Simulation summary

## oxygen difluoride in #62, pressurized to 6 GPa
LDA results
hole eff. mass (directional harmonic avg.): 3.235 m_0

## NbWCo9Cu in R3m
SevenNet-0 (machine-learned potential) results
G_VRH: 53.64 GPa
Young's modulus (Voigt–Reuss–Hill average): 147.9 GPa
C11: 295.0 GPa
C12: 192.8 GPa
C13: 143.8 GPa
C33: 282.4 GPa

## fcc argon
PET-OMat-S+D3(BJ) (machine-learned potential) results
incompressibility: 3 GPa
measured: bulk modulus = 2.83 GPa (solid)

## ordered MgPb2I5.5Br0.5 in #6
r2SCAN+rVV10 results
incompressibility: 15 GPa